Calculated properties

Compound & Symmetry & Case & Functional & Calculated band gap [eV] & experimental value \\
\hline
indium gallium aluminum phosphide (InGa$_2$Al$_4$P$_7$) & #44 & - & evGW@r2SCAN & 2.07 & - \\
PbZnSSe & #160 & - & GGA-PBEsol & 0.30 & - \\
zinc tantalum oxide (ZnTa$_2$O$_6$) & #5 & (001) biaxial strain, ε = +1.2% & r²SCAN & 4.23 & unstrained ZnTa2O6 (Pbcn): band gap 4.36 eV \\
Ir7Ni2 & P-31m & - & v2-sregTM & 0.00 & - \\
indium niobium sulfide (InNbS$_3$) & #11 & - & DFT-LDA & 0.00 & - \\
Nb$_3$SnS$_5$Se$_3$ & #156 & at a pressure of 1.5 GPa & HSE & 0.00 & - \\
CrAsS4 & C2/m & started as C2/m (form 2) & DFT-LDA & 0.00 & - \\
SnSb$_4$Te$_7$ & #164 & - & HSE & 0.43 & - \\
platinum nickel silicide (PtNi$_3$Si$_2$) & #187 & at a pressure of 4.5 GPa & DFT-LDA & 0.00 & - \\
Nb-Fe compound Nb$_8$Fe & #69 & at a pressure of 4 GPa & HSE & 0.00 & - \\
ordered Sr$_{0.5}$Ca$_{0.5}$Pt$_2$Sb$_2$ & #99 & (001) biaxial strain, ε = +4.5% & r²SCAN & 0.00 & - \\
ordered Al$_{0.25}$In$_{0.75}$Se & #1 & P1 ordering, 50% unlike pairs & r2SCAN-L & 1.14 & - \\